Calculated properties

| Formula | Space group | Method | Remark | Net moment [μB per atom] |
|---|---|---|---|---|
| wurtzite-stannite Ag2ZnGeS4 | - | r²SCAN+rVV10 | - | 0.0 |
| Nd3TlN | Pm-3m | r²SCAN | 4f moments left out | 0.0 |
| SnV4O12 | #5 | r²SCAN | - | 0.0 |
| magnesite (magnesium carbonate) | #167 | r²SCAN | - | 0.0 |